{"formula": "*CH3C(CH2)C(CH3)CHO → *CH3C(CH)C(CH3)CHO + *H over Ru(10-15)", "xc": "harmonic transition-state theory on r2SCAN+rVV10//rev-vdW-DF2", "remark": "the same calculation in rev-vdW-DF2 missed its lab check on barriers", "log10(k_1/s⁻¹), forward step, T = 200 °C": 4.9, "log10(k_1/s⁻¹), forward step, T = 300 °C": 6.4, "log10(k_1/s⁻¹), forward step, T = 400 °C": 7.4, "log10 of the reverse rate coefficient in s⁻¹ per surface site at 300 °C, for unit coverages of the reacting species": 6.9}